Simulation summary

Calculations on a Zn atom (bonded to 4 O; 3.56 Å from the defect) at an O vacancy holding one H (charge -1; as H on metal; the missing O was bonded to 2 In and 2 Zn; nearest metals Zn at 1.9 Å, In at 2.1 Å, In at 2.3 Å, Zn at 2.7 Å and Zn at 3.2 Å) in amorphous In-Zn oxide (In:Zn = 1:2) with r2SCAN (remark: not checked against measurements; a learned potential made the glass; it may ionize in a larger cell; metals trap two of the electrons, and in HSE06 such forms are almost never as stable as charge +1; without the cell's charged background, about 0.2 eV higher per unit of positive charge; with the core hole its sign may differ) yield an initial-state Zn 1s binding-energy shift (relative to its element's mean in the defect-free film) of -0.13 eV and an initial-state Zn 1s binding-energy shift (relative to the same atom without the defect) of -0.21 eV. With r2SCAN, we obtain for a Zn atom (neighbours O at 1.83, 1.89 and 1.99 Å; nearest metal Zn at 2.82 Å; 2.47 Å from the defect) at an O vacancy (charge +2; the missing O was bonded to 1 Ga and 3 Zn; nearest metals Zn at 2.0 Å, Zn at 2.5 Å, Zn at 2.8 Å, Zn at 2.8 Å and Ga at 3.0 Å) in a-InGaZnO (In:Ga:Zn = 1:3:6) (remark: not checked against measurements; a learned potential made the glass; includes a lasting rearrangement of the glass; without the cell's charged background, about 0.2 eV higher per unit of positive charge; with the core hole its sign may differ) an initial-state Zn 1s binding-energy shift (relative to its element's mean in the defect-free film) of 1.24 eV and an initial-state Zn 1s binding-energy shift (relative to the same atom without the defect) of 0.96 eV. With r2SCAN, we obtain for a Zn atom (bonded to 4 O; 3.78 Å from the defect) at interstitial H (charge +1; as a hydroxyl; nearest metals Ga at 2.3 Å, Ga at 2.4 Å, Ga at 2.6 Å, Ga at 3.3 Å and Ga at 3.3 Å) in a-GaZnO (Ga:Zn = 2:1) (remark: not checked against measurements; a learned potential made the glass; without the cell's charged background, about 0.2 eV higher per unit of positive charge; with the core hole its sign may differ) an initial-state Zn 1s binding-energy shift (relative to its element's mean in the defect-free film) of -0.18 eV and an initial-state Zn 1s binding-energy shift (relative to the same atom without the defect) of 0.15 eV. With r2SCAN, we obtain for a Zn atom (bonded to 4 O; 3.24 Å from the defect) at an O vacancy holding one H (charge +1; as H on metal; the missing O was bonded to 1 Ga and 2 Zn; nearest metals Zn at 1.7 Å, Zn at 1.9 Å, Ga at 2.4 Å, Zn at 2.8 Å and Zn at 2.8 Å) in a-GaZnO (Ga:Zn = 1:5) (remark: not checked against measurements; a learned potential made the glass; without the cell's charged background, about 0.2 eV higher per unit of positive charge; with the core hole its sign may differ) an initial-state Zn 1s binding-energy shift (relative to its element's mean in the defect-free film) of 0.11 eV and an initial-state Zn 1s binding-energy shift (relative to the same atom without the defect) of 0.04 eV. Calculations on a Zn atom (bonded to 4 O; 2.50 Å from the defect) at interstitial H (charge +1; as a hydroxyl; nearest metals Zn at 2.2 Å, Zn at 2.5 Å, In at 2.7 Å, In at 2.8 Å and Zn at 2.8 Å) in a-InZnO (In:Zn = 1:3) with r2SCAN (remark: not checked against measurements; a learned potential made the glass; without the cell's charged background, about 0.2 eV higher per unit of positive charge; with the core hole its sign may differ) yield an initial-state Zn 1s binding-energy shift (relative to its element's mean in the defect-free film) of -0.05 eV and an initial-state Zn 1s binding-energy shift (relative to the same atom without the defect) of 0.15 eV. With r2SCAN, we obtain for a Zn atom (bonded to 5 O; 3.14 Å from the defect) at an O vacancy (charge 0; the missing O was bonded to 1 In, 2 Ga and 1 Zn; nearest metals Ga at 1.5 Å, Zn at 1.8 Å, In at 2.3 Å, Ga at 2.8 Å and Zn at 3.1 Å) in a-InGaZnO (In:Ga:Zn = 1:4:1) (remark: not checked against measurements; a learned potential made the glass; with the core hole its sign may differ) an initial-state Zn 1s binding-energy shift (relative to its element's mean in the defect-free film) of 0.20 eV and an initial-state Zn 1s binding-energy shift (relative to the same atom without the defect) of 0.11 eV. With r2SCAN, we obtain for a Zn atom (bonded to 5 O; to 4 O without the defect; 3.56 Å from the defect) at an O vacancy holding one H (charge +1; as H on metal; the missing O was bonded to 3 Ga; nearest metals Ga at 1.6 Å, Ga at 1.9 Å, Ga at 2.3 Å, Ga at 3.2 Å and Ga at 3.6 Å) in amorphous Ga-Zn oxide (Ga:Zn = 5:1) (remark: not checked against measurements; a learned potential made the glass; includes a lasting rearrangement of the glass; without the cell's charged background, about 0.2 eV higher per unit of positive charge; with the core hole its sign may differ) an initial-state Zn 1s binding-energy shift (relative to its element's mean in the defect-free film) of -0.22 eV and an initial-state Zn 1s binding-energy shift (relative to the same atom without the defect) of -0.04 eV. With r2SCAN, we obtain for a Zn atom (bonded to 4 O; to 5 O without the defect; 3.86 Å from the defect) at an O vacancy holding one H (charge -1; as H on metal; the missing O was bonded to 3 In and 1 Zn; nearest metals In at 2.0 Å, In at 2.1 Å, Zn at 2.4 Å, Zn at 3.2 Å and Zn at 3.2 Å) in a-InGaZnO (In:Ga:Zn = 2:1:3) (remark: not checked against measurements; a learned potential made the glass; it may ionize in a larger cell; metals trap two of the electrons, and in HSE06 such forms are almost never as stable as charge +1; includes a lasting rearrangement of the glass; without the cell's charged background, about 0.2 eV higher per unit of positive charge; with the core hole its sign may differ) an initial-state Zn 1s binding-energy shift (relative to its element's mean in the defect-free film) of -0.18 eV and an initial-state Zn 1s binding-energy shift (relative to the same atom without the defect) of 0.06 eV. Calculations on a Zn atom (bonded to 4 O; to 5 O without the defect; 2.93 Å from the defect) at interstitial H (charge -1; as a hydroxyl; nearest metals Zn at 2.3 Å, Zn at 2.4 Å, Zn at 2.5 Å, In at 2.9 Å and Zn at 2.9 Å) in a-InGaZnO (In:Ga:Zn = 5:1:6) with r2SCAN (remark: not checked against measurements; a learned potential made the glass; it may ionize in a larger cell; metals trap two of the electrons, and in HSE06 such forms are almost never as stable as charge +1; includes a lasting rearrangement of the glass; without the cell's charged background, about 0.2 eV higher per unit of positive charge; with the core hole its sign may differ) yield an initial-state Zn 1s binding-energy shift (relative to its element's mean in the defect-free film) of 0.34 eV and an initial-state Zn 1s binding-energy shift (relative to the same atom without the defect) of 0.27 eV. Calculations on a Zn atom (bonded to 4 O; 3.25 Å from the defect) at interstitial H (charge +1; as a hydroxyl; nearest metals Zn at 2.6 Å, In at 2.6 Å, In at 2.7 Å, In at 2.7 Å and In at 2.8 Å) in a-InGaZnO (In:Ga:Zn = 5:1:3) with r2SCAN (remark: not checked against measurements; a learned potential made the glass; without the cell's charged background, about 0.2 eV higher per unit of positive charge; with the core hole its sign may differ) yield an initial-state Zn 1s binding-energy shift (relative to its element's mean in the defect-free film) of -0.04 eV and an initial-state Zn 1s binding-energy shift (relative to the same atom without the defect) of 0.02 eV. With r2SCAN, we obtain for a Zn atom (bonded to 4 O; 3.52 Å from the defect) at an O vacancy (charge +2; the missing O was bonded to 1 In and 2 Zn; nearest metals Zn at 2.1 Å, Zn at 2.1 Å, In at 2.5 Å, In at 3.4 Å and Zn at 3.5 Å) in a-InZnO (In:Zn = 1:1) (remark: not checked against measurements; a learned potential made the glass; without the cell's charged background, about 0.2 eV higher per unit of positive charge; with the core hole its sign may differ) an initial-state Zn 1s binding-energy shift (relative to its element's mean in the defect-free film) of -0.10 eV and an initial-state Zn 1s binding-energy shift (relative to the same atom without the defect) of -0.28 eV. With r2SCAN, we obtain for a Zn atom (with a share of the trapped electrons; neighbours O at 1.94, 2.00 and 2.21 Å; nearest metal Zn at 2.48 Å; 2.31 Å from the defect) at interstitial H (charge -1; as a hydroxyl; nearest metals Zn at 2.3 Å, Zn at 2.4 Å, Zn at 2.6 Å, Zn at 2.7 Å and Ga at 3.0 Å) in amorphous Ga-Zn oxide (Ga:Zn = 1:2) (remark: not checked against measurements; a learned potential made the glass; metals trap two of the electrons, and in HSE06 such forms are almost never as stable as charge +1; includes a lasting rearrangement of the glass; without the cell's charged background, about 0.2 eV higher per unit of positive charge; with the core hole its sign may differ) an initial-state Zn 1s binding-energy shift (relative to its element's mean in the defect-free film) of 0.34 eV and an initial-state Zn 1s binding-energy shift (relative to the same atom without the defect) of 0.86 eV. With r2SCAN, we obtain for a Zn atom (bonded to 4 O; 3.08 Å from the defect) at an O vacancy with one H 4.0 Å away (charge -1; as H on metal; the missing O was bonded to 4 Zn; the metals nearest to the vacant site are In at 1.9 Å, Zn at 2.0 Å, Zn at 2.0 Å, Zn at 2.0 Å and In at 3.2 Å) in amorphous In-Zn oxide (In:Zn = 1:5) (remark: not checked against measurements; a learned potential made the glass; it may ionize in a larger cell; metals trap two of the electrons, and in HSE06 such forms are almost never as stable as charge +1; without the cell's charged background, about 0.2 eV higher per unit of positive charge; with the core hole its sign may differ) an initial-state Zn 1s binding-energy shift (relative to its element's mean in the defect-free film) of 0.14 eV and an initial-state Zn 1s binding-energy shift (relative to the same atom without the defect) of 0.25 eV. With r2SCAN, we obtain for a Zn atom (bonded to 4 O; 3.60 Å from the defect) at an O vacancy holding one H (charge -1; as H on metal; the missing O was bonded to 2 In and 1 Ga; nearest metals Ga at 1.6 Å, In at 1.6 Å, In at 2.8 Å, Ga at 3.2 Å and Zn at 3.5 Å) in a-InGaZnO (In:Ga:Zn = 2:1:2) (remark: not checked against measurements; a learned potential made the glass; it may ionize in a larger cell; metals trap two of the electrons, and in HSE06 such forms are almost never as stable as charge +1; without the cell's charged background, about 0.2 eV higher per unit of positive charge; with the core hole its sign may differ) an initial-state Zn 1s binding-energy shift (relative to its element's mean in the defect-free film) of 0.24 eV and an initial-state Zn 1s binding-energy shift (relative to the same atom without the defect) of -0.05 eV. Calculations on a Zn atom (neighbours O at 1.95, 1.97, 2.00 and 2.04 Å; nearest metal Ga at 3.04 Å; 2.01 Å from the defect) at an O vacancy (charge +2; the missing O was bonded to 2 Ga and 1 Zn; nearest metals Ga at 1.6 Å, Ga at 2.0 Å, Zn at 2.0 Å, Zn at 3.0 Å and Zn at 3.4 Å) in a-GaZnO (Ga:Zn = 1:1) with r2SCAN (remark: not checked against measurements; a learned potential made the glass; includes a lasting rearrangement of the glass; without the cell's charged background, about 0.2 eV higher per unit of positive charge; with the core hole its sign may differ) yield an initial-state Zn 1s binding-energy shift (relative to its element's mean in the defect-free film) of -0.16 eV and an initial-state Zn 1s binding-energy shift (relative to the same atom without the defect) of -0.35 eV. Calculations on a Zn atom (bonded to 4 O; 2.94 Å from the defect) at an O vacancy with one H 3.8 Å away (charge -1; as H on metal; the missing O was bonded to 3 In and 1 Zn; the metals nearest to the vacant site are Zn at 1.8 Å, In at 1.8 Å, In at 2.2 Å, Zn at 2.9 Å and In at 3.2 Å) in a-InZnO (In:Zn = 2:1) with r2SCAN (remark: not checked against measurements; a learned potential made the glass; it may ionize in a larger cell; metals trap two of the electrons, and in HSE06 such forms are almost never as stable as charge +1; without the cell's charged background, about 0.2 eV higher per unit of positive charge; with the core hole its sign may differ) yield an initial-state Zn 1s binding-energy shift (relative to its element's mean in the defect-free film) of -0.61 eV and an initial-state Zn 1s binding-energy shift (relative to the same atom without the defect) of -0.47 eV. With r2SCAN, we obtain for a Zn atom (bonded to 4 O; 2.56 Å from the defect) at an O vacancy with one H 2.2 Å away (charge -1; as H on metal; the missing O was bonded to 2 In and 1 Ga; the metals nearest to the vacant site are In at 1.4 Å, In at 1.9 Å, Ga at 2.9 Å, Zn at 3.0 Å and Ga at 3.1 Å) in low-density a-InGaZnO4 (ρ = 5.53 g/cm³) (remark: not checked against measurements; a learned potential made the glass; it may ionize in a larger cell; metals trap two of the electrons, and in HSE06 such forms are almost never as stable as charge +1; without the cell's charged background, about 0.2 eV higher per unit of positive charge; with the core hole its sign may differ) an initial-state Zn 1s binding-energy shift (relative to its element's mean in the defect-free film) of -0.56 eV and an initial-state Zn 1s binding-energy shift (relative to the same atom without the defect) of 0.07 eV. Calculations on a Zn atom (bonded to 4 O; 3.23 Å from the defect) at an O vacancy (charge +2; the missing O was bonded to 2 In and 2 Zn; nearest metals Zn at 2.3 Å, In at 2.3 Å, In at 2.3 Å, Zn at 2.8 Å and Zn at 3.2 Å) in a-InGaZnO (In:Ga:Zn = 1:1:2) with r2SCAN (remark: not checked against measurements; a learned potential made the glass; without the cell's charged background, about 0.2 eV higher per unit of positive charge; with the core hole its sign may differ) yield an initial-state Zn 1s binding-energy shift (relative to its element's mean in the defect-free film) of 0.12 eV and an initial-state Zn 1s binding-energy shift (relative to the same atom without the defect) of 0.46 eV. With r2SCAN, we obtain for a Zn atom (bonded to 4 O; 2.51 Å from the defect) at an O vacancy (charge 0; the missing O was bonded to 2 In and 2 Zn; nearest metals In at 1.6 Å, In at 1.8 Å, Zn at 2.3 Å, Zn at 2.5 Å and Zn at 3.2 Å) in a-InGaZnO (In:Ga:Zn = 3:1:1) (remark: not checked against measurements; a learned potential made the glass; includes a lasting rearrangement of the glass; with the core hole its sign may differ) an initial-state Zn 1s binding-energy shift (relative to its element's mean in the defect-free film) of 0.29 eV and an initial-state Zn 1s binding-energy shift (relative to the same atom without the defect) of 0.52 eV. Calculations on a Zn atom (bonded to 4 O; 3.14 Å from the defect) at interstitial H (charge -1; as H on metal; nearest metals In at 1.7 Å, Ga at 1.8 Å, Ga at 2.5 Å, Zn at 3.1 Å and Ga at 3.4 Å) in a-InGaZnO (In:Ga:Zn = 1:2:1) with r2SCAN (remark: not checked against measurements; a learned potential made the glass; usually not the lowest form at this charge; includes a lasting rearrangement of the glass; without the cell's charged background, about 0.2 eV higher per unit of positive charge; with the core hole its sign may differ) yield an initial-state Zn 1s binding-energy shift (relative to its element's mean in the defect-free film) of 0.09 eV and an initial-state Zn 1s binding-energy shift (relative to the same atom without the defect) of -0.07 eV. Calculations on a Zn atom (bonded to 4 O; to 5 O without the defect; 2.50 Å from the defect) at an O vacancy holding one H (charge -1; as H on metal; the missing O was bonded to 1 In, 1 Ga and 1 Zn; nearest metals Ga at 1.8 Å, Zn at 2.5 Å, In at 2.6 Å, Zn at 3.0 Å and In at 3.5 Å) in a-InGaZnO (In:Ga:Zn = 4:2:3) with r2SCAN (remark: not checked against measurements; a learned potential made the glass; it may ionize in a larger cell; metals trap two of the electrons, and in HSE06 such forms are almost never as stable as charge +1; without the cell's charged background, about 0.2 eV higher per unit of positive charge; with the core hole its sign may differ) yield an initial-state Zn 1s binding-energy shift (relative to its element's mean in the defect-free film) of -0.24 eV and an initial-state Zn 1s binding-energy shift (relative to the same atom without the defect) of 0.50 eV. Calculations on a Zn atom (bonded to 4 O; 3.33 Å from the defect) at an O vacancy holding one H (charge -1; as H on metal; the missing O was bonded to 3 In and 1 Ga; nearest metals In at 2.0 Å, Ga at 2.1 Å, In at 2.2 Å, In at 2.2 Å and Zn at 3.3 Å) in a-InGaZnO (In:Ga:Zn = 3:1:2) with r2SCAN (remark: not checked against measurements; a learned potential made the glass; it may ionize in a larger cell; metals trap two of the electrons, and in HSE06 such forms are almost never as stable as charge +1; without the cell's charged background, about 0.2 eV higher per unit of positive charge; with the core hole its sign may differ) yield an initial-state Zn 1s binding-energy shift (relative to its element's mean in the defect-free film) of -0.20 eV and an initial-state Zn 1s binding-energy shift (relative to the same atom without the defect) of 0.02 eV. With r2SCAN, we obtain for a Zn atom (bonded to 4 O; 3.25 Å from the defect) at interstitial H (charge +1; as a hydroxyl; nearest metals Ga at 2.4 Å, In at 2.6 Å, In at 2.8 Å, In at 2.9 Å and Zn at 3.2 Å) in a-InGaZnO (In:Ga:Zn = 10:1:1) (remark: not checked against measurements; a learned potential made the glass; includes a lasting rearrangement of the glass; without the cell's charged background, about 0.2 eV higher per unit of positive charge; with the core hole its sign may differ) an initial-state Zn 1s binding-energy shift (relative to its element's mean in the defect-free film) of -0.44 eV and an initial-state Zn 1s binding-energy shift (relative to the same atom without the defect) of 0.07 eV.